transition-state theory on r2SCAN+rVV10 (no better than guessing on published processes) gives the initial uptake of (cyclopentadienyl)trimethoxohafnium with no inhibitor on clean TiN(100) versus amorphous SiO2 with a surface OH density of 4.1 per nm² (precursor at 10 Pa) (remark: this method missed its lab check on sticking probabilities; first steps on ideal surfaces, not a film's selectivity; one patch of a glass that a learned potential made; the slab has a lower form; this approach missed its lab check on selectivity; uptake on TiN(100) may be too high) a decimal log of the ratio of uptake rates on TiN(100) and on SiO2 at 150 °C of 0.0, a decimal log of the ratio of uptake rates on TiN(100) and on SiO2 at 250 °C of 0.0 and a decimal log of the ratio of uptake rates on TiN(100) and on SiO2 at 350 °C of 0.6.